First-principles data

Task: estimate the r²SCAN result for GaBO2Te [C2].
Answer: electron DOS mass 1.07 mₑ, effective electron mass m_n* in the direction of lowest mass 0.14 mₑ, energy separation to the next conduction band at the CBM 0.27 eV, hole density-of-states effective mass 0.79 mₑ, minimum eigenvalue of the hole effective-mass tensor 0.18 mₑ and m_h* along the heaviest direction 11.76 mₑ

Task: estimate the r2SCAN+rVV10 result for Tl2HfBr6 [Fm-3m].
Answer: electron DOS mass 3.72 mₑ, effective electron mass m_n* in the direction of lowest mass 1.61 mₑ, maximum directional electron effective mass 1.61 mₑ, energy separation to the next conduction band at the CBM 0.00 eV, hole density-of-states effective mass 6.91 mₑ and minimum eigenvalue of the hole effective-mass tensor 1.29 mₑ

Q: What does r2SCAN+rVV10 give for CsSnI₂Cl [Pnma]?
A: The electron DOS mass is 0.90 mₑ, the effective electron mass m_n* in the direction of lowest mass is 0.45 mₑ, the maximum directional electron effective mass is 1.68 mₑ, the energy separation to the next conduction band at the CBM is 0.14 eV, the hole density-of-states effective mass is 3.28 mₑ and the minimum eigenvalue of the hole effective-mass tensor is 0.65 mₑ.

Task: estimate the r2SCAN+rVV10 result for orthorhombic distrontium germanide.
Answer: electron DOS mass 0.35 mₑ, effective electron mass m_n* in the direction of lowest mass 0.14 mₑ, maximum directional electron effective mass 0.62 mₑ, energy separation to the next conduction band at the CBM 0.37 eV, hole density-of-states effective mass 1.75 mₑ and minimum eigenvalue of the hole effective-mass tensor 0.42 mₑ

Q: What does r2SCAN+rVV10 give for AgFeSe2 [P-4m2]?
A: The electron DOS mass is 2.49 mₑ, the effective electron mass m_n* in the direction of lowest mass is 1.85 mₑ, the maximum directional electron effective mass is 4.30 mₑ, the energy separation to the next conduction band at the CBM is 0.41 eV, the hole density-of-states effective mass is 2.65 mₑ and the minimum eigenvalue of the hole effective-mass tensor is 0.66 mₑ.

Q: What does r²SCAN give for TeS [P3221]?
A: The electron DOS mass is 0.68 mₑ, the effective electron mass m_n* in the direction of lowest mass is 0.51 mₑ, the maximum directional electron effective mass is 1.32 mₑ, the energy separation to the next conduction band at the CBM is 0.86 eV, the hole density-of-states effective mass is 2.08 mₑ and the minimum eigenvalue of the hole effective-mass tensor is 0.48 mₑ.

Task: estimate the r2SCAN+rVV10 result for WZ indium(III) arsenide.
Answer: electron DOS mass 0.02 mₑ, effective electron mass m_n* in the direction of lowest mass 0.02 mₑ, maximum directional electron effective mass 0.03 mₑ, energy separation to the next conduction band at the CBM 0.85 eV, hole density-of-states effective mass 0.98 mₑ and minimum eigenvalue of the hole effective-mass tensor 0.57 mₑ
Measurements on InAs (phase not stated) find an electron mass of 0.023 m_e (78 K, extrapolated to zero magnetic field from 10-60 kG, cyclotron resonance). Measurements on InAs (zincblende, F-43m) find a hole mass of 0.41 m_e (300 K).

Q: What does r²SCAN give for LiZn₂BO₄ [Pmc2₁]?
A: The electron DOS mass is 0.40 mₑ, the effective electron mass m_n* in the direction of lowest mass is 0.39 mₑ, the maximum directional electron effective mass is 0.41 mₑ, the energy separation to the next conduction band at the CBM is 2.00 eV, the hole density-of-states effective mass is 2.63 mₑ and the minimum eigenvalue of the hole effective-mass tensor is 2.10 mₑ.

Q: What does r2SCAN+D4 give for ordered GeTe₀.₈S₀.₂ [R3m]?
A: The electron DOS mass is 0.94 mₑ, the minimum CB to CB+1 separation ΔE_min around the CBM is 0.26 eV, the effective electron mass m_n* in the direction of lowest mass is 0.11 mₑ, the maximum directional electron effective mass is 0.36 mₑ, the energy separation to the next conduction band at the CBM is 0.46 eV and the hole density-of-states effective mass is 1.84 mₑ.

Task: estimate the r2SCAN+rVV10 result for anticotunnite caesium selenide.
Answer: electron DOS mass 0.30 mₑ, effective electron mass m_n* in the direction of lowest mass 0.30 mₑ, maximum directional electron effective mass 0.33 mₑ, energy separation to the next conduction band at the CBM 0.39 eV, hole density-of-states effective mass 3.85 mₑ and minimum eigenvalue of the hole effective-mass tensor 1.82 mₑ

Task: estimate the r²SCAN result for SbBO4 [I-4].
Answer: electron DOS mass 0.60 mₑ, effective electron mass m_n* in the direction of lowest mass 0.55 mₑ, maximum directional electron effective mass 0.65 mₑ, energy separation to the next conduction band at the CBM 4.31 eV, hole density-of-states effective mass 19.69 mₑ and minimum eigenvalue of the hole effective-mass tensor 4.97 mₑ

Task: estimate the r2SCAN+rVV10 result for Rb2Au3TlSb2 [R-3m].
Answer: electron DOS mass 0.22 mₑ, effective electron mass m_n* in the direction of lowest mass 0.14 mₑ, maximum directional electron effective mass 0.54 mₑ, energy separation to the next conduction band at the CBM 1.17 eV, hole density-of-states effective mass 2.76 mₑ and minimum eigenvalue of the hole effective-mass tensor 0.41 mₑ

Task: estimate the r2SCAN+D4 result for 3R-WS2 [R3m].
Answer: electron DOS mass 2.24 mₑ, minimum CB to CB+1 separation ΔE_min around the CBM 0.85 eV, effective electron mass m_n* in the direction of lowest mass 0.56 mₑ, maximum directional electron effective mass 0.64 mₑ, energy separation to the next conduction band at the CBM 1.12 eV and hole density-of-states effective mass 0.68 mₑ

Task: estimate the r2SCAN+rVV10 result for LaInI₄ [Amm2].
Answer: electron DOS mass 2.97 mₑ, effective electron mass m_n* in the direction of lowest mass 1.97 mₑ, energy separation to the next conduction band at the CBM 0.25 eV, hole density-of-states effective mass 1.17 mₑ, minimum eigenvalue of the hole effective-mass tensor 0.34 mₑ and energy separation between the highest and second-highest valence bands at the VBM k-point 1.46 eV

Task: estimate the r2SCAN+rVV10 result for Bi₂Sn₂S₅ [P-3m1].
Answer: electron DOS mass 0.53 mₑ, effective electron mass m_n* in the direction of lowest mass 0.19 mₑ, maximum directional electron effective mass 49.18 mₑ, energy separation to the next conduction band at the CBM 1.11 eV, hole density-of-states effective mass 2.19 mₑ and minimum eigenvalue of the hole effective-mass tensor 0.49 mₑ

Q: What does r2SCAN+rVV10 give for manganese trichloride (MnCl₃) [P3₁]?
A: The electron DOS mass is 7.38 mₑ, the effective electron mass m_n* in the direction of lowest mass is 3.18 mₑ, the maximum directional electron effective mass is 11.13 mₑ, the energy separation to the next conduction band at the CBM is 0.47 eV, the hole density-of-states effective mass is 1.03 mₑ and the minimum eigenvalue of the hole effective-mass tensor is 1.60 mₑ.